[r²SCAN+rVV10] N2 adsorbed on bare Mo(110), coverage 0.89 per nm², intact: d_min(N_ads-Mo_surf) = 2.06 Å, largest N-N bond length change, adsorbed minus free molecule = 0.220 Å